First-principles data

Q: What does r2SCAN give for Mn2Pd5Sb (Pbam)?
A: The d_NN(Mn–Pd) is 2.67 Å and the d_NN(Pd–Sb) is 2.68 Å.

Q: What does r2SCAN give for RhCoBaGe2 (#119)?
A: The d_NN(Co–Ge) is 2.38 Å, the d_NN(Rh–Ge) is 2.38 Å and the d_NN(Ba–Ge) is 3.44 Å.

Task: estimate the r2SCAN result for RbBe4B3O9 (#62).
Answer: d_NN(B–O) 1.34 Å, d_NN(Be–O) 1.58 Å and d_NN(Rb–O) 2.99 Å

Q: What does r²SCAN+U give for NpBaO3 (#221)?
A: The d_NN(Np–O) is 2.22 Å and the d_NN(Ba–O) is 3.14 Å.

Q: What does r²SCAN+U give for Li4NiMn3P4O16 (#6)?
A: The d_NN(P–O) is 1.52 Å, the d_NN(Ni–O) is 2.05 Å, the d_NN(Li–O) is 2.07 Å and the d_NN(Mn–O) is 2.12 Å.

Task: estimate the r2SCAN result for C14 Laves phase Au2K (#194).
Answer: nearest-neighbour spacing d(Au–Au) 2.82 Å and d_NN(K–Au) 3.32 Å

Q: What does r²SCAN+rVV10 give for C16H10O6 (#14)?
A: The d_NN(H–O) is 0.99 Å, the d_NN(C–H) is 1.08 Å, the d_NN(C–O) is 1.22 Å and the nearest-neighbour spacing d(C–C) is 1.38 Å.

Q: What does r2SCAN give for Pd12Mn3Hf (#123)?
A: The d_NN(Mn–Pd) is 2.75 Å, the nearest-neighbour spacing d(Pd–Pd) is 2.75 Å and the d_NN(Hf–Pd) is 2.78 Å.

Task: estimate the r2SCAN result for WPt4Cu3 (I4/mmm).
Answer: d_NN(Pt–Cu) 2.66 Å and d_NN(W–Pt) 2.66 Å

Task: estimate the r²SCAN+rVV10 result for C6H6N2O5 (#2).
Answer: d_NN(H–O) 0.98 Å, d_NN(C–H) 1.08 Å, d_NN(C–O) 1.22 Å, nearest-neighbour spacing d(N–N) 1.32 Å and d_NN(C–N) 1.33 Å

Q: What does r²SCAN+rVV10 give for Nb2CrSe6 (#2)?
A: The d_NN(Nb–Se) is 2.45 Å and the d_NN(Cr–Se) is 2.49 Å.

Task: estimate the r2SCAN result for Zn5Ir2Ba (#71).
Answer: d_NN(Ir–Zn) 2.42 Å and d_NN(Ba–Ir) 3.50 Å

Task: estimate the r2SCAN result for Yb4SrSi5O17 (#11).
Answer: d_NN(Si–O) 1.61 Å, d_NN(Yb–O) 2.18 Å and d_NN(Sr–O) 2.52 Å

Q: What does r2SCAN give for Nb4Cs2O11 (#74)?
A: The d_NN(Nb–O) is 1.83 Å and the d_NN(Cs–O) is 2.94 Å.

Q: What does r2SCAN give for CaMgPt (P-62m)?
A: The d_NN(Mg–Pt) is 2.77 Å and the d_NN(Ca–Pt) is 3.01 Å.

Q: What does r²SCAN+U give for V2FeO6 (#2)?
A: The d_NN(V–O) is 1.61 Å and the d_NN(Fe–O) is 2.01 Å.

Task: estimate the r²SCAN+rVV10 result for Al2HgSe3 (#12).
Answer: d_NN(Al–Se) 2.36 Å and d_NN(Hg–Al) 2.69 Å

Q: What does r2SCAN give for Pd5Au2 (C2/c)?
A: The nearest-neighbour spacing d(Pd–Pd) is 2.75 Å and the d_NN(Pd–Au) is 2.78 Å.

Task: estimate the r2SCAN result for InRa2O3Br (#129).
Answer: d_NN(In–O) 2.09 Å, d_NN(Ra–O) 2.68 Å and d_NN(Ra–Br) 3.35 Å

Task: estimate the r²SCAN+rVV10 result for La3Se2S (#164).
Answer: d_NN(La–S) 2.94 Å and d_NN(La–Se) 3.03 Å

Task: estimate the r2SCAN result for V2Cr13 (P-1).
Answer: nearest-neighbour spacing d(Cr–Cr) 2.55 Å and d_NN(V–Cr) 2.55 Å

Task: estimate the r²SCAN+rVV10 result for C15H11AgCl3N5O3 (P-1).
Answer: d_NN(C–H) 1.08 Å, d_NN(O–N) 1.25 Å, d_NN(C–N) 1.32 Å, nearest-neighbour spacing d(C–C) 1.38 Å, d_NN(C–Cl) 1.77 Å and d_NN(Ag–N) 2.23 Å

Task: estimate the r²SCAN+rVV10 result for Bi3La10Te3 (#189).
Answer: d_NN(La–Te) 3.24 Å, d_NN(La–Bi) 3.26 Å and nearest-neighbour spacing d(La–La) 3.27 Å

Task: estimate the r²SCAN+rVV10 result for Pu2LiCs3Se6 (#12).
Answer: d_NN(Pu–Se) 2.83 Å, d_NN(Li–Se) 2.90 Å and d_NN(Cs–Se) 3.56 Å